Computed values

[PBEsol] Cu4S3 in R-3m, (0001) surface plane: surface energy = 0.3 J/m2